DFT results

crystal & symmetry & system & theory & remark & result \\
\hline
borosilicate glass (Si$_{30}$B$_8$O$_{72}$ model, Si:B = 15:4) & - & one CO2 molecule, most favorable site in one cell, center to nearest glass atom 2.85 Å before insertion, shortest contact after insertion 2.86 Å for C–O, no thermal motion & r2SCAN+rVV10 & the glass is a bond-switching model & harmonic wavenumber of the guest with the glass held still (7th highest mode) 60 cm-1; harmonic wavenumber of the guest with the glass held still (8th highest mode) 50 cm-1; harmonic wavenumber of the guest with the glass held still (9th highest mode) 40 cm-1 \\
alpha-aluminum oxide & - & Ir on the Al site (Ir$_{Al}$), q = -1, S = 1/2, approximately C1 symmetry & PBEsol on HSE06 geometries & - & net spin on all the Al atoms 0.01 electrons; net spin on all the Ir atoms 0.67 electrons; net spin on all the O atoms 0.32 electrons \\
Si3H8 adsorbed on Co/Si-terminated CoSi(100) precovered with 3.2 Me-amd per nm² & - & 1.56 nm² cell, Me-amd: N,N'-dimethylacetamidinate & rev-vdW-DF2 & it may split as it lands; the layer has a lower arrangement that the search missed & net Bader charge on the adsorbate -0.18 e; work function change on adsorption 0.52 eV; highest harmonic wavenumber of the adsorbate 2144 cm-1 \\
A-lanthana & - & Ni on the La site (Ni$_{La}$), charge -2, spin 1/2, about C1 symmetry, nucleus: O with 4 La at 2.32 to 2.69 Å, 3.36 Å from the atom with the most spin & r2SCAN on HSE06 geometries & in a test radical the isotropic part was over 25% off the all-electron value & isotropic ¹⁷O hyperfine coupling a -4.25 MHz; axial ¹⁷O hyperfine coupling b (A∥ = a + 2b) -2.07 MHz \\
transition state of the gas-phase protolysis MnCp2 + HCOOH → Mn(HCOO)Cp + CpH & - & sextet path & ωB97X-D3(BJ) & - & H-C distance (forming bond) 1.37 Å; H-C Mayer bond order (forming bond) 0.47 \\
Si(111) covered with hydrogen except at the reacting site & - & band of the scissor of SiH2 bonded to two Si (one mode per cell) at the reacting site after the step Si2H6(g) → Si2H5* + H* (at two neighbouring top atoms (bare Si and bare Si)), A$_{cell}$ = 1.2 nm² & GGA-PBEsol & the product may have lower forms & harmonic wavenumber 860 cm-1 \\
IGZO & P2/m & O-Al pair (O$_{i}$–Al$_{Ga}$), cation-ordered structure, total magnetic moment 1 μB for q = +1 and 0 μB for q = 0 & HISS & this method missed its lab check & transition level above valence band (+1/0) 1.19 eV; transition level below conduction band (+1/0) 2.85 eV \\
La$_2$Si$_2$O$_7$ in the amorphous state & - & one He atom, at one cell's bottleneck, in a ring of 3 La, 2 Si and 5 O atoms, centred 1.85 Å from the nearest atom of the undisturbed glass, closest contact He to O 2.20 Å & transition-state theory on r2SCAN+rVV10 & not checked against measurements; a learned potential made the glass; uncertain by an order of magnitude or more; a real film may be far more permeable & log10 of the permeability in mol/(m s Pa) (that cell's, dilute gas, 25 °C) -23.7; log10 of the permeability in mol/(m s Pa) (that cell's, dilute gas, 200 °C) -19.8; log10 of the permeability in mol/(m s Pa) (that cell's, dilute gas, 400 °C) -17.9; log10 of the permeability in mol/(m s Pa) (that cell's, dilute gas, 900 °C) -15.9 \\
amorphous In-Ga-Zn oxide (In:Ga:Zn = 2:1:2) & - & Ga atom (bonded to 4 O; 3.47 Å from the defect) at interstitial H (charge +1; as a hydroxyl; nearest metals Zn at 2.5 Å, Ga at 2.5 Å, Zn at 2.5 Å, In at 2.7 Å and In at 2.7 Å) & r²SCAN & not checked against measurements; a learned potential made the glass; includes a lasting rearrangement of the glass; without the cell's charged background, about 0.2 eV higher per unit of positive charge; with the core hole its sign may differ & initial-state Ga 1s binding-energy shift (relative to its element's mean in the defect-free film) -0.13 eV; initial-state Ga 1s binding-energy shift (relative to the same atom without the defect) -0.21 eV \\
amorphous Si3N4 with 4.3 NH2 and 4.3 NH per nm² & - & etch step (*N)3Si(NH2) + HF(g) + HF(g) → (*N)3SiF + HF(g) + NH3(g) (HF replacing NH2, with a second HF as the proton's relay), Si site with initial Si–N bond lengths of 1.73, 1.73, 1.79 and 1.79 Å, cell area 1.16 nm² & transition-state theory on rev-vdW-DF2//r2SCAN+rVV10 & r2SCAN+rVV10 missed its lab check on barriers; a higher saddle may lie on the way; its edge-sharing tetrahedra may be unusually reactive; one patch of a glass that a learned potential made; one site of one small amorphous model; the saddle covers only a later part of the step; the surface is metastable, as it has a lower form & log10 of the rate constant of crossing the barrier in s⁻¹ (from the adsorbed state, 25 °C) -0.5; log10 of the rate constant of crossing the barrier in s⁻¹ (from the adsorbed state, 250 °C) 5.0; log10 of the rate constant of crossing the barrier in s⁻¹ (from the adsorbed state, 600 °C) 7.9 \\
PtF$_6$* → PtF$_5$* + F* on Si-terminated PtSi(011) (b < a < c) with 2.5 H nm⁻² preadsorbed & - & lateral cell area: 1.58 nm² & rev-vdW-DF2 & this method missed its lab check on clean surfaces' barriers; it may split as it lands; further bonds break past the saddle & activation barrier from the adsorbed reactant 0.07 eV \\
am-SiO$_2$ with 4.1 F per nm² of surface & - & ligand transfer F* + Ga(NMe2)3 → NMe2* + GaF(NMe2)2, which hands NMe2 to a top Si atom (originally bonded to 3 O and 1 F), A = 1.45 nm² per surface cell & rev-vdW-DF2//r2SCAN+rVV10 & not checked against measurements; one patch of a glass that a learned potential made; other bonds change too; the surface is metastable, as it has a lower form & reaction energy (from the separated reactants to the separated products) -0.02 eV; reaction energy (from the separated reactants to the adsorbed products, before desorption) -0.79 eV; desorption energy of the gaseous product 0.77 eV \\
reaction Rh(C2H4)2(acac)* → Rh(C2H4)2* + acac* on Rh(111) precovered with 11.4 Al per nm² & - & 1.57 nm² cell, acac: acetylacetonate & optB88-vdW//rev-vdW-DF2 & the same calculation in rev-vdW-DF2 missed its lab check on clean surfaces' barriers; the layer has a lower arrangement that the search missed; the surface itself rearranges; the search may have missed a lower arrangement of the layer; the clean surface's value is doubtful; it binds differently on the clean surface & energy of the transition state less that on the clean surface, both relative to the gas -2.38 eV \\
tungstenite (tungsten disulphide) & P6$_3$/mmc & vacancy-Ta pair (Vac$_{W}$–Ta$_{W}$), 2H polytype, at the measured lattice, charge -1, atom: S with 1 W at 2.37 Å and 1 Ta at 2.40 Å, 2.4 Å from the defect & PBEsol ΔSCF on r2SCAN geometries & such values missed their lab check, which had only other elements; less sure, as charge may have moved towards the hole & core-level S 2p binding-energy shift (relative to the perfect crystal) -1.76 eV \\
a-Ga-Zn-O (cation ratio Ga:Zn = 1:5) & - & O atom (bonded to 4 Zn; 3.72 Å from the defect) (the higher in coupling of 2 such) at an O vacancy (charge +2; the missing O was bonded to 2 Ga and 1 Zn; nearest metals Ga at 2.1 Å, Zn at 2.6 Å, Zn at 3.0 Å, Ga at 3.3 Å and Zn at 3.4 Å) & r²SCAN & such values missed their lab check; a learned potential made the glass; the sign means little, as η is near 1 & quadrupole coupling C_Q of ¹⁷O 2.59 MHz; field-gradient asymmetry η 0.95 \\
amorphous Ga-Zn oxide (Ga:Zn = 5:1) & - & Ga atom (neighbours O at 1.87, 1.92 and 1.93 Å; H at 1.56 Å; nearest metal Ga at 3.04 Å; 1.56 Å from the defect) at an O vacancy with one H 2.9 Å away (charge -1; as H on metal; the missing O was bonded to 3 Ga; the metals nearest to the vacant site are Ga at 1.6 Å, Ga at 1.6 Å, Ga at 2.1 Å, Ga at 3.4 Å and Ga at 3.4 Å) & HSE06 ΔSCF on r2SCAN geometries & not checked against measurements; a learned potential made the glass; metals trap two of the electrons; without the cell's charged background, about 0.2 eV higher per unit of positive charge & core-level Ga 2p binding-energy shift (relative to its element's mean in the defect-free film) -0.29 eV \\
amorphous In-Ga oxide (In:Ga = 1:2) & - & O atom (bonded to 2 In and 2 Ga at 1.86 to 2.47 Å), defect-free, quenched sample 5 & r2SCAN with semicore states & such values missed their lab check; a learned potential made the glass & quadrupole coupling C_Q of ¹⁷O 3.59 MHz \\
monoclinic zirconium dioxide & - & S on the O site (S$_{O}$), charge -1, spin 1/2, on the O site with 3 Zr at a mean 2.09 Å, about C1 symmetry, nucleus: Zr with 7 O at 2.06 to 2.30 Å, 5.63 Å from the atom with the most spin & HSE & - & net spin on the atom (in its Voronoi cell) 0.005 electrons; net s spin on the atom (in its PAW sphere) 0.001 electrons; net d spin on the atom (in its PAW sphere) 0.004 electrons \\
O_i in amorphous Ga$_2$O$_3$ & - & at a site where it relaxes in charge state 0 to a peroxide ion, with O–Ga bonds of 1.95 and 1.97 Å on one O and 1.91 and 2.03 Å on the other & HISS & a learned potential made the glass; not checked against measurements, and a related check on crystals missed; a single hole may be bound too weakly; one site in one model; includes a lasting rearrangement of the glass & transition level below conduction band (-1/-2) 2.55 eV; transition level above valence band (-1/-2) 2.09 eV \\
*SiHF → *SiF + *H on the Co/Si-terminated CoSi$_2$(110) facet & - & - & harmonic transition-state theory on optB88-vdW//rev-vdW-DF2 & the same calculation in rev-vdW-DF2 missed its lab check on barriers & log10 of the forward rate constant in s⁻¹ (200 °C) 9.8; log10 of the forward rate constant in s⁻¹ (300 °C) 10.3; log10 of the forward rate constant in s⁻¹ (400 °C) 10.6; log10 of the backward rate constant in s⁻¹ (300 °C, per site at unit coverages) 8.0 \\
hydroxylated (001) surface of monoclinic HfO$_2$, with 7.6 bridging OH per square nanometre & - & ordered monolayer of the silanetriol C10H7F17O3Si (O-H* + R-Si(OH)3 → O-Si(OH)2R* + H2O, R = 1H,1H,2H,2H-perfluorodecyl), surface density 2.53 molecules per nm², 2 in each cell & rev-vdW-DF2 & not checked against measurements; the silanes aren't cross-linked & reaction energy per molecule (from the uncoated surface and the gas, negative if favourable) -1.64 eV; reaction energy per area (from the uncoated surface and the gas, negative if favourable) -4.1 eV/nm² \\
SiO$_2$/Al$_{0.25}$Ga$_{0.75}$N stack with interfaces on the polar Al$_{0.25}$Ga$_{0.75}$N faces & - & N atom (bonded to 1 Al at 1.90 Å and 3 Ga at 1.95 to 1.97 Å; 3.9 Å from the defect's centre; 5.9 Å into the Al0.25Ga0.75N from the interface at the N face (000-1) of Al0.25Ga0.75N) at interstitial H (charge -1; 4.5 Å into the Al0.25Ga0.75N from the interface at the N face (000-1) of Al0.25Ga0.75N) in a stack & r2SCAN ΔSCF on HSE06 geometries & atoms' shifts narrowly missed their lab check; one small model of the interface & core-level N 1s binding-energy shift (relative to the same atom without the defect) -0.30 eV \\
amorphous 2:3:1 indium-gallium-zinc oxide & - & O atom (neighbours Ga at 1.83 Å (which has 5 O), Ga at 1.96 Å (5 O), In at 2.26 Å (5 O)), quenched structure 1 without defects, reorganized into a lower-energy form, spectrum broadened by 1 eV, energy scale aligned using the measured ZnO peak & r2SCAN with half a core hole & such values missed their lab check; a learned potential made the glass & onset of the O K-edge absorption (where the cross-section reaches 0.25 Mb) 531.68 eV; centroid of the O K-edge absorption (over 528 to 548 eV) 538.72 eV; peak energy of the O K-edge absorption (1st of 2 peaks) 534.3 eV; peak energy of the O K-edge absorption (2nd of 2 peaks) 539.5 eV \\
HfSiO4 & I41/amd & Ti on Hf's site, charge +1, spin 1/2, about C1 symmetry, nucleus: O with 1 Si at 1.65 Å and 2 Hf at 2.17 to 2.26 Å, 2.41 Å from the atom with the most spin & DD-PBE0 on HSE06 geometries & - & isotropic ¹⁷O hyperfine coupling a -35.2 MHz; axial ¹⁷O hyperfine coupling b (A∥ = a + 2b) -36.0 MHz; quadrupole coupling eQVzz/h of ¹⁷O 3.03 MHz; net spin on the atom (in its Voronoi cell) 0.211 electrons \\